First-principles data

Calculations on the reaction N2H4* → 2 NH2* on Mo(321) precovered with 6.3 I per nm² (1.11 nm² cell) with rev-vdW-DF2 (remark: the barrier may be too high, as the path starts above the reactants' lowest state) yield a r‡(N–N), breaking bond of 1.86 Å, a rigid-slab imaginary frequency at the first-order saddle point, given as a positive number of 548 1/cm, a q_Bader(ads) at the TS of -0.26 e and a zero-point energy contribution to the forward activation barrier of -0.11 eV.